Calculated properties

## KSn(C$_2$O$_4$)F [P2$_1$/c]
r2SCAN+rVV10 results
average QTAIM atomic volume of K: 19.0 Å^3
average QTAIM atomic volume of Sn: 23.8 Å^3
average QTAIM atomic volume of C: 4.9 Å^3
average QTAIM atomic volume of O: 15.2 Å^3
average QTAIM atomic volume of F: 15.4 Å^3